Calculated properties

formula & space group & system & method & result \\
\hline
Sc₄As₃Se & Pm-3m & - & DFT (r2SCAN) & a-axis lattice constant 5.474 Å \\
Hf₃NbMo₂N₆ & R3 & Zr substitutional on Hf (Zr(Hf)) (site 3 of 3), site fraction 1/12 & DFT (r2SCAN) & a-axis lattice constant 5.163 Å; c 17.33 Å; average distance from the dopant site to its 6 nearest neighbors 2.277 Å; relative change in volume per atom 0.145 % \\
Ru₂IrCuAl₂ & P4/mmm & Mo substitutional on Ru (Mo(Ru)), site fraction 1/8 & DFT (r2SCAN) & a-axis lattice constant 2.965 Å; c 9.065 Å; average distance from the dopant site to its 8 nearest neighbors 2.632 Å; relative change in volume per atom 1.160 % \\
Ag3GaTe4 & I-42m & - & DFT (r2SCAN) & a-axis lattice constant 6.248 Å; c 12.63 Å \\
Sc2Pt9Ni & P4/mmm & - & DFT (PBEsol) & a-axis lattice constant 3.908 Å; c 11.76 Å \\
AlB2-type CrB2 & P6/mmm & Sc substituting for Cr, 1 in 8 & DFT (r2SCAN) & a-axis lattice constant 2.991 Å; c 3.119 Å; average distance from the dopant site to its 12 nearest neighbors 2.370 Å; relative change in volume per atom 2.896 % \\
Ag₂TeI₄ & I4/m & - & DFT (r2SCAN) & a-axis lattice constant 8.201 Å; c 7.759 Å; density 5.415 g/cc; mean NN distance 2.886 Å; shortest interatomic distance d_min 2.868 Å \\
Cd4HgSe2Te3 & R3m & - & hybrid DFT (HSE06) & a-axis lattice constant 4.526 Å; c 55.40 Å; density 6.036 g/cc; mean NN distance 2.735 Å; shortest interatomic distance d_min 2.661 Å \\